First-principles data

formula & space group & system & method & lattice parameter along the a axis [Å] & lattice constant c [Å] & density [g/cm³] & mean nearest-neighbor separation [Å] & shortest Ti–neighbor distance in the first coordination shell [Å] & longest Ti–neighbour distance in the first coordination sphere [Å] \\
\hline
TaNb₂TiCo₈ & P3m1, #156 & +1.5% uniaxial strain along [0001] & PBE & 4.734 & 7.818 & 9.697 & 2.489 & 2.774 & 2.903 \\